Computed values

Crystal & Space group & Theory & Remark & Electronic DOS in a window of about ±0.2 eV centered on the Fermi energy [states/eV per atom] \\
\hline
HgMgBi & P4/nmm, tetragonal & DFT (PBEsol) & doubtful & 0.433 \\